Simulation summary

## monoclinic Sr₃Ir₂Sn₄ (space group C2/m, no. 12)
DFT (r2SCAN) results
permittivity at 633 nm (ε1): 2.1
permittivity at 633 nm (ε2): 16

## Cs3AgPb2Br9 (space group P-3m1)
r2SCAN+rVV10 results
reflectance (450 nm): 12 %
reflectance (550 nm): 9 %
reflectance (633 nm): 7 %
reflectance (650 nm): 7 %

## monoclinic LaRuZn₂ (space group C2/c, no. 15)
DFT (r2SCAN) results
states at the Fermi level: 0.55 per eV per atom

## orthorhombic CaZnIn (space group Pnma, no. 62)
DFT (r2SCAN) results
volume: 23.6 Å³/atom